Simulation summary

| Compound | Space group | Theory | Result |
|---|---|---|---|
| C$_{12}$H$_{8}$N$_{2}$O$_{7}$S | Cc, #9 | HSE06 | theoretical E$_{g}$ (direct) 3.84 eV; theoretical band gap with SOC 3.75 eV |
| AgKTe | P6$_{3}$/mmc, #194 | r²SCAN+rVV10 | V$_{zz}$ at the K nucleus -0.18 ×10²¹ V/m²; EFG asymmetry parameter η at the K site 0.00; K NQCC (absolute value) 0.263 MHz; highest zero-field quadrupole resonance frequency of the K nuclei 0.131 MHz; V$_{zz}$ at the Ag nucleus 16.3 ×10²¹ V/m²; EFG asymmetry parameter η at the Ag site 0.00 |
| ordered NiI$_{0.5}$Br$_{1.5}$ | P$\bar{3}$m1, #164 | HSE06 | theoretical E$_{g}$ (direct) 2.93 eV; theoretical band gap with SOC 2.52 eV |
| FeGa$_{5}$U | P4/mmm, #123 | r2SCAN | cell volume per atom 17.6 Å³ per atom |